Simulation summary

KTiTaO5 in Pnma was studied in DFT (r2SCAN), where its shear elastic modulus equals 41 GPa and its Young's modulus (Y) equals 105 GPa.